First-principles data

Within PBEsol ΔSCF on r²SCAN+rVV10 geometries, an N atom (in a molecule with no bond to the surface; bonded to 2 H and C; accepting an H bond from O, donating an H bond to O) of intact adsorbed aniline on (101)-oriented α-cristobalite SiO₂ with a single-silanol surface concentration of 4.9 × 10¹⁴ cm⁻² (coverage 0.61 per nm²) (remark: not checked against measurements) is found to have a N 1s core-electron binding energy shift ΔCEBE relative to N with 2 H and C as bonded neighbours in aniline vapour of -0.01 eV.